Crystal & Symmetry & Method & Result \\
\hline
CaAg₂Se₂ & P-3m1 & MACE-MPA-0 (machine-learned potential) & Voigt–Reuss–Hill shear modulus 20.23 GPa; Young's modulus (Voigt–Reuss–Hill average) 53.42 GPa; single-crystal elastic constant C11 76.98 GPa; single-crystal elastic constant C12 40.05 GPa; single-crystal elastic constant C13 32.62 GPa; single-crystal elastic constant C33 81.54 GPa \\
KRbTlI₃ & C2/c & DFT (PBEsol) & Voigt–Reuss–Hill shear modulus 5.92 GPa; Young's modulus (Voigt–Reuss–Hill average) 15.48 GPa; highest phonon frequency at q = 0 for the cell used in the calculation 114.2 cm-1; alloy formation enthalpy from the Immm parent compounds K₂TlI₃ and Rb₂TlI₃ 0.901 meV/atom; Hill-averaged Poisson ratio 0.307; longitudinal wave velocity of the polycrystalline aggregate 2.183 km s⁻¹ \\